DFT results

r2SCAN meta-GGA run on (11-20) wurtzite indium phosphide surface in #186, film 8.4 angstroms in thickness finished: IP = 5.61 eV [measured: InP (F-43m): ionisation energy = 5.85 eV]
DFT (PBEsol) run on In2GaAl2P5 in R3m, (11-20) surface, 8.0 Å film finished: IP = 5.50 eV